1. triclinic SnMoS2Se2 (P1, #1), S-site Cl (site 1 of 4), 1 in 12: HSE06 (remark: doubtful: it includes the strain energy of another functional's geometry) ΔE_sub -1.10 eV